Simulation summary

We ran PBEsol on cubic Fe13Ge3 (space group Pm-3m) (uniaxially strained by -3% along [111]) and found that its V/N is 11 Å^3/atom.
When cubic Sr3PbO4 (space group Pm-3m) is calculated with MACE-MPA-0 (machine-learned potential), the V/N is 18 Å^3/atom.
When hexagonal AlAuB4 (space group P6/mmm) is calculated with mBEEF, the V/N is 9 Å^3/atom.
We ran HSE06 on Ca2TiO4 (space group P4122) (+1% uniaxial strain along [001]) and found that its V/N is 14 Å^3/atom.